DFT results

crystal; system; functional; remark; result
reaction Rh(acac)(cod)* + O* → Rh(acac)* + cyclo[CH(O)CH2CH2CHCHCH2CH2CH]* on Rh(111); acac: acetylacetonate, cod: 1,5-cyclooctadiene; harmonic transition-state theory on r²SCAN+rVV10//rev-vdW-DF2; "the same calculation in rev-vdW-DF2 missed its lab check on barriers; the path may rise further; only an estimate, as no saddle converged; the slab's lower magnetic state isn't used"; "log10 of the forward rate constant in site⁻¹ s⁻¹ at 200 °C and unit coverages -14.7; log10 of the forward rate constant in site⁻¹ s⁻¹ at 300 °C and unit coverages -9.7; log10 of the forward rate constant in site⁻¹ s⁻¹ at 400 °C and unit coverages -6.2; log10 of the reverse rate constant in s⁻¹ at 300 °C, per site at unit coverages 1.9"
MoOCl* → MoO* + Cl* on Mo(321); -; harmonic transition-state theory on rev-vdW-DF2; this method missed its lab check on barriers; "log10 k_f(200 °C) in s⁻¹ 11.3; log10 k_f(300 °C) in s⁻¹ 11.5; log10 k_f(400 °C) in s⁻¹ 11.7; log10 of the reverse rate constant in s⁻¹ at 300 °C, per site at unit coverages 7.8"
Ir(C2H5)(CO)3* → Ir(C2H4)(CO)3* + H* on Ir(111); -; harmonic transition-state theory on rev-vdW-DF2; "this method missed its lab check on barriers; a ligand is bound by another atom than usual; only an estimate, as no saddle converged; further bonds break past the saddle"; "log10 k_f(200 °C) in s⁻¹ 9.2; log10 k_f(300 °C) in s⁻¹ 9.8; log10 k_f(400 °C) in s⁻¹ 10.2; log10 of the reverse rate constant in s⁻¹ at 300 °C, per site at unit coverages 6.5"
reaction Mo(N(CH3)2)* + H* → Mo* + HN(CH3)2* on Si-terminated Mo3Si(110); -; harmonic transition-state theory on optB88-vdW//rev-vdW-DF2; "the same calculation in rev-vdW-DF2 missed its lab check on barriers; the saddle is only one stage's, and another may be higher; DFT didn't follow the whole path"; "log10 of the forward rate constant in site⁻¹ s⁻¹ at 200 °C and unit coverages -0.6; log10 of the forward rate constant in site⁻¹ s⁻¹ at 300 °C and unit coverages 1.9; log10 of the forward rate constant in site⁻¹ s⁻¹ at 400 °C and unit coverages 3.8; log10 of the reverse rate constant in s⁻¹ at 300 °C, per site at unit coverages 4.6"
RuO2(ads) → RuO(ads) + O(ads) on Ru(0001) at an I precoverage of 5.9 nm⁻²; cell cross-section 1.02 nm^2; harmonic transition-state theory on optB88-vdW//rev-vdW-DF2; "the same calculation in rev-vdW-DF2 missed its lab check on clean surfaces' barriers; the barrier may be too high, as the path starts above the reactants' lowest state"; "log10 k_f(200 °C) in s⁻¹ 9.4; log10 k_f(300 °C) in s⁻¹ 10.0; log10 k_f(400 °C) in s⁻¹ 10.4; log10 of the reverse rate constant in s⁻¹ at 300 °C, per site at unit coverages 5.0"
splitting of chemisorbed CH3CH2C into adsorbed CH3CHC and a hydrogen adatom on Si-terminated C54-type TiSi2(111); -; harmonic transition-state theory on RPBE//rev-vdW-DF2; -; "log10 k_f(200 °C) in s⁻¹ 6.2; log10 k_f(300 °C) in s⁻¹ 7.3; log10 k_f(400 °C) in s⁻¹ 8.1; log10 of the reverse rate constant in s⁻¹ at 300 °C, per site at unit coverages 8.5"
splitting of adsorbed TaCl4 into adsorbed TaCl3 and one chlorine adatom on the nitrogen-terminated (10-11) plane of epsilon-phase TaN; -; harmonic transition-state theory on r²SCAN+rVV10//rev-vdW-DF2; the same calculation in rev-vdW-DF2 missed its lab check on barriers; "log10 k_f(200 °C) in s⁻¹ 10.4; log10 k_f(300 °C) in s⁻¹ 10.8; log10 k_f(400 °C) in s⁻¹ 11.1; log10 of the reverse rate constant in s⁻¹ at 300 °C, per site at unit coverages 3.8"
surface reaction Ti(cyclo[CCHCHCHCH])Cl3(ads) → TiCl3(ads) + cyclo[CCHCHCHCH](ads) on Al3Ti(110) (Al termination); -; harmonic transition-state theory on optB88-vdW//rev-vdW-DF2; the same calculation in rev-vdW-DF2 missed its lab check on barriers; "log10 k_f(200 °C) in s⁻¹ 6.4; log10 k_f(300 °C) in s⁻¹ 7.6; log10 k_f(400 °C) in s⁻¹ 8.5; log10 of the reverse rate constant in s⁻¹ at 300 °C, per site at unit coverages 11.8"
the reaction PH3* → PH2* + H* on Al-terminated RuAl(100); -; harmonic transition-state theory on rev-vdW-DF2; "this method missed its lab check on barriers; further bonds break past the saddle"; "log10 k_f(200 °C) in s⁻¹ 7.5; log10 k_f(300 °C) in s⁻¹ 8.6; log10 k_f(400 °C) in s⁻¹ 9.3; log10 of the reverse rate constant in s⁻¹ at 300 °C, per site at unit coverages 3.5; common logarithm of the reaction probability per molecule striking the surface from the gas at 300 °C -2.0"